Calculations on YRh3B2 (P6/mmm) with r2SCAN+rVV10 yield a net magnetization of 0.0 μB per atom.
With DFT-r2SCAN, we obtain for Rb2AlBO4 (F-43m) a net magnetization of 0.0 μB per atom.
Calculations on GaNbTe (P4/nmm) with DFT-r2SCAN yield a net magnetization of 0.0 μB per atom.
Calculations on Pt2Ag4Au3 (P-3m1) with r2SCAN+rVV10 yield a net magnetization of 0.0 μB per atom.
With DFT-r2SCAN, we obtain for Mn4Al11 (P-1) a net magnetization of 0.1 μB per atom.
With DFT-r2SCAN, we obtain for half-Heusler NdNiBi (remark: 4f moments left out) a net magnetization of 0.0 μB per atom.
With DFT-PBE, we obtain for ThCr2Ge2C (P4/mmm) a net magnetization of 0.0 μB per atom.
With r2SCAN+rVV10, we obtain for ScO(OH) (Pnma) a net magnetization of 0.0 μB per atom.
With DFT-r2SCAN, we obtain for YMgSi (I4/mmm) a net magnetization of 0.0 μB per atom.
With r2SCAN+rVV10, we obtain for CsNaTe (P4/nmm) a net magnetization of 0.0 μB per atom.
With DFT-r2SCAN, we obtain for Pb3ZnGe3Si2O14 (P321) a net magnetization of 0.0 μB per atom.
With DFT-r2SCAN, we obtain for MgPd2Sn (P63/mmc) a net magnetization of 0.0 μB per atom.
With DFT-PBE, we obtain for ordered NbSe1.2S0.8 (P-6m2) a net magnetization of 0.0 μB per atom.
Calculations on LiBa2I5 (I4/mcm) with r2SCAN+rVV10 yield a net magnetization of 0.0 μB per atom.
With DFT-r2SCAN, we obtain for InVO4 (Cmcm) a net magnetization of 0.0 μB per atom.
Calculations on Rb2Pt (Fm-3m) with rev-vdW-DF2 yield a net magnetization of 0.0 μB per atom.